Simulation summary

## Si0.75Ge0.25(001)/SiO2 heterostructure with the Si0.75Ge0.25 epitaxially strained to Si, mean line of the regular Si atoms inside the amorphous SiO2 in a stack
r2SCAN ΔSCF on HSE06 geometries results
remark: one small model of the interface; the alloy is an ordered stand-in; includes this model's interface dipole
Si 2p XPS binding energy from the valence-band edge of Si0.75Ge0.25, calibrated with one measured peak: 103.83 eV